Relaxed structures from a DFT study of acetylacetone (enol) adsorbed on fluorinated α-Al2O3(0001), with 5.1 terminal F and 5.1 bridging F per nm²

They can include metastable forms and reference structures, such as a clean host or a free molecule. Learned potentials proposed many of the starting structures, and made any amorphous part.

A slab (Al56C5F28H8O72), relaxed in r2SCAN+rVV10 with the first 42 atoms held:
169
Lattice="12.5758 0 0 -6.2879 10.891 0 0 0 32" pbc="T T F"
F 8.126 1.446 5.001
F 3.639 3.002 5.001
F -0.848 4.56 5
F 7.23 6.113 5.001
F 2.74 7.672 5
F -1.755 9.225 5
F 6.331 10.783 5
Al 0.031 0.167 6.603
Al 8.114 1.724 6.604
Al 3.624 3.28 6.603
Al -0.867 4.836 6.604
Al 7.217 6.391 6.604
Al 2.726 7.947 6.604
Al -1.766 9.503 6.603
F 8.436 0.029 7.319
F 3.944 1.585 7.319
F -0.547 3.14 7.318
F 7.538 4.697 7.318
F 3.046 6.253 7.318
F -1.444 7.808 7.318
F 6.639 9.364 7.318
O 11.106 0.622 7.385
O 1.325 1.072 7.357
O 6.614 2.178 7.385
O 9.409 2.628 7.357
O 2.123 3.734 7.385
O 4.918 4.184 7.357
O -2.368 5.29 7.385
O 0.427 5.74 7.357
O 5.716 6.846 7.385
O -4.065 7.295 7.357
O 1.225 8.402 7.385
O 4.02 8.852 7.357
O -3.267 9.957 7.385
O -0.472 10.407 7.357
Al 5.508 1.033 8.221
Al 1.017 2.589 8.221
Al 9.102 4.145 8.221
Al 4.61 5.701 8.221
Al 0.118 7.257 8.221
Al -4.372 8.813 8.221
Al 3.712 10.369 8.221
Al 2.665 0.471 8.539
Al 10.748 2.028 8.538
Al 6.257 3.583 8.545
Al 1.763 5.136 8.545
Al -2.729 6.693 8.545
Al 5.359 8.249 8.54
Al 0.864 9.803 8.544
O 4.291 0.112 9.468
O 6.812 0.526 9.486
O 9.611 0.899 9.462
O -0.203 1.671 9.459
O 2.325 2.086 9.484
O 5.121 2.457 9.471
O 7.882 3.221 9.469
O 10.406 3.635 9.49
O 0.626 4.014 9.473
O 3.394 4.776 9.473
O 5.916 5.196 9.492
O 8.713 5.566 9.469
O -1.102 6.333 9.472
O 1.424 6.745 9.488
O 4.223 7.122 9.47
O 6.982 7.89 9.459
O -3.064 8.306 9.482
O -0.273 8.677 9.473
O 2.491 9.441 9.467
O 5.014 9.862 9.482
O -4.759 10.238 9.459
Al 0.017 0.015 10.281
Al 8.102 1.566 10.281
Al 3.611 3.12 10.297
Al -0.89 4.679 10.308
Al 7.207 6.239 10.301
Al 2.708 7.783 10.29
Al -1.787 9.344 10.301
Al 5.373 1.029 10.822
Al 0.884 2.593 10.815
Al 8.97 4.143 10.835
Al 4.488 5.694 10.825
Al -0.031 7.248 10.829
Al -4.502 8.816 10.813
Al 3.584 10.361 10.812
O 8.349 0.127 11.632
O 11.157 0.515 11.614
O 1.101 0.945 11.625
O 6.66 2.071 11.636
O 2.173 3.629 11.632
O -2.314 5.176 11.633
O 5.766 6.736 11.646
O 8.282 7.177 11.629
O 1.269 8.282 11.63
O 3.798 8.704 11.648
O 6.552 9.481 11.613
O -3.208 9.849 11.618
O -0.692 10.259 11.65
O 3.864 1.693 11.659
O 9.186 2.477 11.653
O -0.628 3.251 11.66
O 4.706 4.043 11.669
O 7.461 4.807 11.654
O 0.202 5.597 11.661
O 2.972 6.356 11.659
O -1.536 7.907 11.676
Al 2.71 0.558 12.589
Al 10.822 2.115 12.568
Al 6.359 3.689 12.604
Al 1.821 5.233 12.577
Al -2.7 6.777 12.63
Al 5.444 8.36 12.557
Al 0.932 9.889 12.563
Al 12.477 0.004 12.866
Al 7.963 1.536 12.861
Al 3.482 3.115 12.884
Al -1.048 4.667 12.911
Al 7.108 6.248 12.904
Al 2.584 7.78 12.881
Al -1.923 9.336 12.893
O 6.87 0.397 13.728
F 9.551 0.945 13.741
O 2.374 1.983 13.741
F 8.665 5.806 13.71
O 1.483 6.641 13.745
O 5.076 9.757 13.714
F -4.81 10.369 13.662
O -0.419 1.507 13.757
F 5.047 2.573 13.822
O 7.673 3.017 13.805
O 10.458 3.507 13.768
F 0.549 4.119 13.811
O 3.171 4.628 13.774
O 5.993 5.095 13.762
O -1.317 6.182 13.79
F 4.14 7.235 13.828
O 6.763 7.788 13.764
O -3.012 8.223 13.782
F -0.342 8.788 13.818
O 2.271 9.291 13.756
O -2.208 10.862 13.763
Al 5.373 0.876 14.483
Al 0.865 2.421 14.504
Al 4.468 5.549 14.478
Al -0.023 7.101 14.501
Al 3.577 10.186 14.499
Al -4.502 8.618 14.623
Al 9.057 3.414 14.829
H 8.447 6.183 15.802
F 9.379 2.186 15.91
F -4.492 9.627 15.946
O 8.044 7.093 16.02
F 5.429 1.176 16.1
F 0.835 2.702 16.116
O 8.529 4.679 16.054
F 4.522 5.802 16.105
F -0.063 7.333 16.123
F 3.646 10.172 16.136
H 5.808 8.434 16.654
H 6.95 2.576 16.949
C 7.76 4.53 17.099
C 7.217 6.912 17.058
C 6.396 8.049 17.492
C 7.148 5.666 17.639
C 7.491 3.198 17.672
H 7.029 8.877 17.817
H 8.426 2.67 17.866
H 5.718 7.739 18.281
H 6.473 5.537 18.47
H 6.888 3.284 18.571

A slab (Al56C5F28H8O72), relaxed in r2SCAN+rVV10 with the first 42 atoms held:
169
Lattice="12.5758 0 0 -6.2879 10.891 0 0 0 32" pbc="T T F"
F 8.126 1.446 5.001
F 3.639 3.002 5.001
F -0.848 4.56 5
F 7.23 6.113 5.001
F 2.74 7.672 5
F -1.755 9.225 5
F 6.331 10.783 5
Al 0.031 0.167 6.603
Al 8.114 1.724 6.604
Al 3.624 3.28 6.603
Al -0.867 4.836 6.604
Al 7.217 6.391 6.604
Al 2.726 7.947 6.604
Al -1.766 9.503 6.603
F 8.436 0.029 7.319
F 3.944 1.585 7.319
F -0.547 3.14 7.318
F 7.538 4.697 7.318
F 3.046 6.253 7.318
F -1.444 7.808 7.318
F 6.639 9.364 7.318
O 11.106 0.622 7.385
O 1.325 1.072 7.357
O 6.614 2.178 7.385
O 9.409 2.628 7.357
O 2.123 3.734 7.385
O 4.918 4.184 7.357
O -2.368 5.29 7.385
O 0.427 5.74 7.357
O 5.716 6.846 7.385
O -4.065 7.295 7.357
O 1.225 8.402 7.385
O 4.02 8.852 7.357
O -3.267 9.957 7.385
O -0.472 10.407 7.357
Al 5.508 1.033 8.221
Al 1.017 2.589 8.221
Al 9.102 4.145 8.221
Al 4.61 5.701 8.221
Al 0.118 7.257 8.221
Al -4.372 8.813 8.221
Al 3.712 10.369 8.221
Al 2.664 0.471 8.54
Al 10.748 2.028 8.541
Al 6.258 3.583 8.543
Al 1.761 5.136 8.545
Al -2.728 6.692 8.545
Al 5.358 8.249 8.539
Al 0.865 9.803 8.543
O 4.29 0.111 9.469
O 6.812 0.526 9.487
O 9.611 0.899 9.464
O -0.202 1.668 9.467
O 2.323 2.083 9.488
O 5.121 2.456 9.468
O 7.883 3.22 9.467
O 10.408 3.635 9.491
O 0.625 4.012 9.475
O 3.392 4.776 9.47
O 5.915 5.196 9.488
O 8.714 5.566 9.467
O -1.102 6.333 9.473
O 1.422 6.745 9.487
O 4.221 7.122 9.466
O 6.98 7.895 9.458
O -3.065 8.31 9.481
O -0.272 8.678 9.471
O 2.492 9.442 9.466
O 5.016 9.861 9.487
O -4.761 10.239 9.465
Al 0.014 0.013 10.289
Al 8.103 1.567 10.287
Al 3.611 3.122 10.294
Al -0.89 4.678 10.314
Al 7.205 6.241 10.297
Al 2.708 7.783 10.288
Al -1.783 9.342 10.296
Al 5.379 1.03 10.817
Al 0.88 2.591 10.822
Al 8.971 4.144 10.834
Al 4.487 5.694 10.821
Al -0.03 7.248 10.829
Al -4.503 8.816 10.809
Al 3.58 10.362 10.815
O 8.35 0.131 11.636
O 11.157 0.514 11.618
O 1.104 0.934 11.648
O 6.662 2.069 11.631
O 2.171 3.626 11.632
O 7.457 4.807 11.64
O -2.313 5.175 11.636
O 5.764 6.734 11.634
O 8.28 7.18 11.617
O 1.268 8.286 11.627
O 3.797 8.704 11.646
O 6.563 9.48 11.644
O -3.22 9.857 11.627
O -0.695 10.261 11.649
O 3.87 1.697 11.653
O 9.187 2.479 11.652
O -0.629 3.249 11.669
O 4.702 4.04 11.66
O 0.199 5.597 11.662
O 2.971 6.358 11.651
O -1.537 7.91 11.671
Al 2.73 0.575 12.57
Al 10.812 2.119 12.583
Al 6.356 3.687 12.592
Al 1.823 5.235 12.571
Al -2.706 6.777 12.626
Al 5.431 8.347 12.561
Al 0.935 9.895 12.567
Al 12.455 0.003 12.877
Al 7.963 1.546 12.873
Al 3.484 3.122 12.886
Al -1.056 4.668 12.925
Al 7.104 6.226 12.896
Al 2.583 7.781 12.879
Al -1.914 9.34 12.884
O 6.863 0.403 13.729
F 9.552 0.954 13.746
O 2.373 1.98 13.734
O 5.978 5.086 13.743
F 8.663 5.824 13.685
O 1.484 6.639 13.73
O 5.066 9.75 13.72
O -0.42 1.507 13.764
F 5.04 2.567 13.824
O 7.666 3.043 13.783
O 10.452 3.504 13.781
F 0.544 4.122 13.821
O 3.169 4.631 13.768
O -1.317 6.191 13.801
F 4.137 7.231 13.825
O 6.748 7.75 13.755
O -3.02 8.236 13.757
F -0.348 8.79 13.82
O 2.269 9.292 13.754
F -4.841 10.358 13.805
O -2.218 10.861 13.762
Al 5.368 0.873 14.495
Al 0.866 2.429 14.5
Al 4.468 5.546 14.489
Al -0.008 7.104 14.503
Al -4.542 8.669 14.482
Al 3.568 10.187 14.515
Al 9.03 3.465 14.838
F 9.198 2.224 15.936
O 8.776 4.829 16
F 5.36 1.142 16.112
F 0.862 2.674 16.117
H 6.437 3.645 16.141
F 4.521 5.734 16.118
F 0.049 7.329 16.121
F -4.628 8.931 16.102
F 3.595 10.248 16.144
H -2.814 6.172 16.3
O -2.664 6.949 16.892
C 7.919 4.905 16.981
C 6.892 3.848 17.112
H 7.379 2.917 17.421
H 6.115 4.12 17.82
C -3.584 6.941 17.819
C 8.005 5.963 17.881
H -3.631 8.987 18.258
H 7.27 6.026 18.668
C -3.473 8.047 18.79
H -2.459 8.069 19.194
H -4.199 7.954 19.592

A slab (Al56C5F28H8O72), relaxed in r2SCAN+rVV10 with the first 42 atoms held:
169
Lattice="12.5758 0 0 -6.2879 10.891 0 0 0 32" pbc="T T F"
F 8.126 1.446 5.001
F 3.639 3.002 5.001
F -0.848 4.56 5
F 7.23 6.113 5.001
F 2.74 7.672 5
F -1.755 9.225 5
F 6.331 10.783 5
Al 0.031 0.167 6.603
Al 8.114 1.724 6.604
Al 3.624 3.28 6.603
Al -0.867 4.836 6.604
Al 7.217 6.391 6.604
Al 2.726 7.947 6.604
Al -1.766 9.503 6.603
F 8.436 0.029 7.319
F 3.944 1.585 7.319
F -0.547 3.14 7.318
F 7.538 4.697 7.318
F 3.046 6.253 7.318
F -1.444 7.808 7.318
F 6.639 9.364 7.318
O 11.106 0.622 7.385
O 1.325 1.072 7.357
O 6.614 2.178 7.385
O 9.409 2.628 7.357
O 2.123 3.734 7.385
O 4.918 4.184 7.357
O -2.368 5.29 7.385
O 0.427 5.74 7.357
O 5.716 6.846 7.385
O -4.065 7.295 7.357
O 1.225 8.402 7.385
O 4.02 8.852 7.357
O -3.267 9.957 7.385
O -0.472 10.407 7.357
Al 5.508 1.033 8.221
Al 1.017 2.589 8.221
Al 9.102 4.145 8.221
Al 4.61 5.701 8.221
Al 0.118 7.257 8.221
Al -4.372 8.813 8.221
Al 3.712 10.369 8.221
Al 2.664 0.471 8.54
Al 10.748 2.028 8.542
Al 6.259 3.584 8.543
Al 1.76 5.136 8.546
Al -2.728 6.691 8.545
Al 5.358 8.248 8.54
Al 0.866 9.803 8.542
O 4.291 0.11 9.47
O 6.812 0.526 9.488
O 9.612 0.897 9.463
O -0.201 1.666 9.469
O 2.324 2.082 9.488
O 5.121 2.456 9.468
O 7.882 3.22 9.466
O 10.408 3.635 9.489
O 0.624 4.01 9.474
O 3.39 4.777 9.47
O 5.914 5.196 9.487
O 8.713 5.567 9.464
O -1.102 6.334 9.472
O 1.423 6.746 9.487
O 4.219 7.122 9.467
O 6.98 7.896 9.457
O -3.065 8.312 9.482
O -0.271 8.679 9.471
O 2.492 9.441 9.467
O 5.016 9.86 9.488
O -4.761 10.24 9.467
Al 0.013 0.012 10.293
Al 8.105 1.566 10.287
Al 3.611 3.123 10.29
Al -0.891 4.678 10.317
Al 7.206 6.241 10.295
Al 2.706 7.783 10.29
Al -1.781 9.341 10.295
Al 5.381 1.032 10.815
Al 0.876 2.59 10.822
Al 8.97 4.141 10.833
Al 4.485 5.694 10.822
Al -0.031 7.245 10.829
Al -4.502 8.817 10.81
Al 3.582 10.362 10.816
O 8.351 0.131 11.634
O 11.16 0.512 11.621
O 6.662 2.069 11.636
O 9.187 2.474 11.643
O 2.168 3.625 11.63
O 7.456 4.81 11.634
O -2.317 5.173 11.631
O 5.761 6.737 11.632
O 8.279 7.183 11.615
O 1.267 8.284 11.629
O 3.796 8.703 11.649
O 6.566 9.481 11.647
O -3.219 9.861 11.633
O 1.106 0.933 11.654
O 3.872 1.695 11.655
O -0.63 3.245 11.67
O 4.7 4.039 11.657
O 0.199 5.595 11.658
O 2.969 6.357 11.657
O -1.539 7.914 11.665
O -0.694 10.266 11.655
Al 2.729 0.576 12.57
Al 10.81 2.116 12.591
Al 6.367 3.691 12.594
Al 1.813 5.235 12.571
Al -2.708 6.773 12.625
Al 5.431 8.348 12.56
Al 0.94 9.896 12.563
Al 12.459 -0.001 12.885
Al 7.979 1.557 12.874
Al 3.48 3.126 12.874
Al -1.076 4.654 12.931
Al 7.101 6.229 12.893
Al 2.58 7.778 12.884
Al -1.913 9.339 12.882
O 6.875 0.407 13.733
F 9.557 0.942 13.738
O 2.38 1.978 13.735
O 5.973 5.09 13.733
F 8.65 5.83 13.682
O 1.479 6.639 13.741
O 5.065 9.747 13.723
O -0.413 1.503 13.773
F 5.04 2.576 13.816
O 7.681 3.052 13.78
O 10.437 3.487 13.773
F 0.54 4.12 13.822
O 3.161 4.628 13.765
O -1.317 6.193 13.775
F 4.13 7.227 13.84
O 6.743 7.751 13.756
O -3.014 8.235 13.753
F -0.347 8.794 13.816
O 2.267 9.291 13.755
F -4.842 10.345 13.831
O -2.214 10.859 13.778
Al 5.375 0.893 14.454
Al 0.87 2.432 14.499
Al 4.466 5.539 14.479
Al -0.025 7.101 14.492
Al -4.535 8.646 14.494
Al 3.567 10.185 14.517
Al 9.025 3.48 14.89
F 9.239 2.188 15.923
O 9.15 4.885 15.968
F 5.423 1.288 16.074
F 0.906 2.681 16.117
F 4.484 5.669 16.119
F -0.046 7.356 16.113
F -4.537 8.809 16.128
F 3.583 10.21 16.148
H 6.275 2.698 16.453
O 6.867 3.483 16.452
H -2.533 7.184 16.676
C 8.804 5.5 17.026
C 6.732 4.229 17.527
C -2.82 6.537 17.505
C 7.632 5.242 17.763
H -1.901 6.042 17.831
H 4.664 4.051 17.896
H -3.225 7.136 18.315
C 5.605 3.913 18.434
H 7.458 5.856 18.633
H 5.665 2.865 18.742
H 5.608 4.549 19.314

A slab (Al56C5F28H8O72), relaxed in r2SCAN+rVV10 with the first 42 atoms held:
169
Lattice="12.5758 0 0 -6.2879 10.891 0 0 0 32" pbc="T T F"
F 8.126 1.446 5.001
F 3.639 3.002 5.001
F -0.848 4.56 5
F 7.23 6.113 5.001
F 2.74 7.672 5
F -1.755 9.225 5
F 6.331 10.783 5
Al 0.031 0.167 6.603
Al 8.114 1.724 6.604
Al 3.624 3.28 6.603
Al -0.867 4.836 6.604
Al 7.217 6.391 6.604
Al 2.726 7.947 6.604
Al -1.766 9.503 6.603
F 8.436 0.029 7.319
F 3.944 1.585 7.319
F -0.547 3.14 7.318
F 7.538 4.697 7.318
F 3.046 6.253 7.318
F -1.444 7.808 7.318
F 6.639 9.364 7.318
O 11.106 0.622 7.385
O 1.325 1.072 7.357
O 6.614 2.178 7.385
O 9.409 2.628 7.357
O 2.123 3.734 7.385
O 4.918 4.184 7.357
O -2.368 5.29 7.385
O 0.427 5.74 7.357
O 5.716 6.846 7.385
O -4.065 7.295 7.357
O 1.225 8.402 7.385
O 4.02 8.852 7.357
O -3.267 9.957 7.385
O -0.472 10.407 7.357
Al 5.508 1.033 8.221
Al 1.017 2.589 8.221
Al 9.102 4.145 8.221
Al 4.61 5.701 8.221
Al 0.118 7.257 8.221
Al -4.372 8.813 8.221
Al 3.712 10.369 8.221
Al 2.663 0.469 8.54
Al 10.747 2.024 8.542
Al 6.257 3.582 8.54
Al 1.765 5.14 8.542
Al -2.724 6.696 8.543
Al 5.353 8.248 8.546
Al 0.866 9.803 8.544
O 4.285 0.117 9.457
O 6.816 0.533 9.482
O 9.611 0.9 9.471
O -0.203 1.662 9.467
O 2.321 2.08 9.488
O 5.12 2.461 9.467
O 7.884 3.222 9.47
O 10.406 3.638 9.488
O 0.629 4.008 9.463
O 3.392 4.778 9.468
O 5.917 5.193 9.488
O 8.714 5.567 9.468
O -1.101 6.331 9.466
O 1.425 6.747 9.489
O 4.217 7.122 9.474
O 6.984 7.888 9.47
O -3.068 8.308 9.486
O -0.269 8.678 9.464
O 2.491 9.445 9.472
O 5.016 9.857 9.487
O -4.763 10.234 9.467
Al 0.012 0.004 10.29
Al 8.1 1.562 10.294
Al 3.606 3.124 10.293
Al -0.878 4.678 10.287
Al 7.204 6.235 10.29
Al 2.702 7.79 10.317
Al -1.777 9.353 10.295
Al 5.379 1.038 10.809
Al 0.888 2.583 10.816
Al 8.975 4.144 10.815
Al 4.47 5.701 10.822
Al -0.012 7.253 10.833
Al -4.497 8.806 10.822
Al 3.562 10.357 10.829
O 11.149 0.505 11.629
O 1.101 0.923 11.649
O 3.871 1.701 11.647
O 6.662 2.082 11.633
O -0.632 3.242 11.635
O 2.178 3.623 11.621
O -2.321 5.181 11.636
O 0.205 5.586 11.643
O 5.761 6.736 11.63
O -1.527 7.921 11.634
O 1.277 8.285 11.63
O -3.221 9.849 11.632
O -0.704 10.294 11.615
O 8.342 0.135 11.665
O 9.187 2.486 11.655
O 4.699 4.044 11.654
O 7.465 4.806 11.655
O 2.963 6.357 11.67
O 8.293 7.151 11.657
O 3.793 8.707 11.658
O 6.562 9.469 11.657
Al 2.737 0.569 12.56
Al 10.822 2.116 12.563
Al 6.322 3.688 12.569
Al 1.827 5.228 12.591
Al -2.616 6.802 12.594
Al 5.406 8.347 12.571
Al 0.885 9.885 12.625
Al 12.462 -0.001 12.884
Al 7.969 1.559 12.882
Al 3.476 3.111 12.884
Al -1.004 4.669 12.874
Al 7.073 6.238 12.874
Al 2.518 7.766 12.931
Al -1.882 9.341 12.893
O 2.37 1.968 13.723
O 10.468 3.519 13.733
F 0.575 4.054 13.738
O 5.973 5.09 13.735
O -3.01 8.201 13.733
F -0.333 8.941 13.682
O 5.072 9.751 13.741
O 6.867 0.456 13.753
F 9.534 1.015 13.816
O -0.428 1.512 13.755
F 5.039 2.566 13.831
O 7.667 3.08 13.778
O 3.18 4.614 13.772
F 8.633 5.688 13.816
O -1.302 6.164 13.78
O 1.455 6.599 13.773
F 4.133 7.232 13.822
O 6.754 7.74 13.765
O 2.276 9.305 13.774
F -4.852 10.338 13.841
O -2.239 10.863 13.756
Al 5.346 0.866 14.494
Al 0.872 2.406 14.517
Al 8.968 4.004 14.453
Al 4.463 5.543 14.499
Al -4.517 8.65 14.48
Al 3.568 10.213 14.492
Al 0.042 6.593 14.89
F 0.256 5.302 15.923
O 0.17 7.998 15.969
F 5.347 1.028 16.127
F 0.887 2.432 16.148
F 9.016 4.402 16.072
F 4.498 5.793 16.117
F -4.497 8.778 16.12
F 3.547 10.467 16.113
H -2.71 5.814 16.443
O -2.115 6.598 16.448
H 1.03 10.314 16.713
C -0.164 8.596 17.04
C -2.239 7.326 17.536
C 0.791 9.627 17.525
C -1.331 8.328 17.784
H 1.731 9.135 17.789
H 8.27 7.189 17.914
C -3.366 7.005 18.441
H 0.411 10.185 18.375
H -3.334 5.946 18.709
H -1.495 8.928 18.666
H -3.341 7.609 19.343
